DFT results

Task: estimate the LDA result for ordered PbZr0.5Ti0.5O3 (space group P4mm) (remark: doubtful: it includes the strain energy of another functional's geometry).
Answer: formation energy -2.70 eV/atom

Task: estimate the PET-OMat-S (machine-learned potential) result for Hg2Pd3PtTe6 (space group C2/m).
Answer: formation energy -0.35 eV/atom

Q: What does vdW-DF give for HfN3NbTi (space group Imm2) (remark: doubtful: it includes the strain energy of another functional's geometry)?
A: The formation energy is -1.64 eV/atom.

Task: estimate the PBE result for CrN2Ti (space group P4/mmm) (remark: doubtful: it includes the strain energy of another functional's geometry).
Answer: formation energy -1.30 eV/atom

Task: estimate the PBEsol result for GeHfMg2O6 (space group Cm).
Answer: formation energy -2.66 eV/atom

Q: What does PBEsol give for lacunar spinel GaNb4Se8?
A: The formation energy is -0.85 eV/atom.

Task: estimate the PET-MAD-S 1.6+D3(BJ) (machine-learned potential) result for Sc3AlIn2N6 (space group Cm).
Answer: formation energy -1.35 eV/atom

Task: estimate the PBEsol result for MoTaW (space group Fmm2).
Answer: formation energy -0.08 eV/atom

Task: estimate the SevenNet-l3i5 (machine-learned potential) result for Ga4GeS8 (space group C2/m).
Answer: formation energy -0.47 eV/atom

Q: What does PBEsol give for O5Ta2 (space group C2/m)?
A: The formation energy is -2.95 eV/atom.
As measured, O5Ta2 (phase not stated) has a formation enthalpy of -3.1 eV/atom (298 K).

Q: What does r2SCAN+rVV10 give for polar orthorhombic O2Zr?
A: The formation energy is -3.80 eV/atom.
As measured, O2Zr (monoclinic, P21/c) has a formation enthalpy of -263.1 kcal/mol (298 K).

Task: estimate the PET-OMAD-S (machine-learned potential) result for ordered Al0.5In0.5P0.25As0.75 (space group Pmm2).
Answer: formation energy -0.32 eV/atom

Task: estimate the r2SCAN result for CGe2Sn3 (space group P3m1).
Answer: formation energy 0.48 eV/atom

Task: estimate the PBEsol result for Ba3O12PbS4 (space group Pm).
Answer: formation energy -2.04 eV/atom

Q: What does MACE-MPA-0 (machine-learned potential) give for Li2BaMgAsPO8 (space group P3)?
A: The formation energy is -2.49 eV/atom.

Task: estimate the PBEsol result for F4GaK (space group I-4m2).
Answer: formation energy -2.61 eV/atom